Calculated properties

monoclinic PdCuTe₂Se₂ in #3, 4/4 superlattice
functional: r2SCAN
mean Te–neighbor distance (3 nearest neighbors): 2.709 Å
mean Se–neighbor distance (3 nearest neighbors): 2.480 Å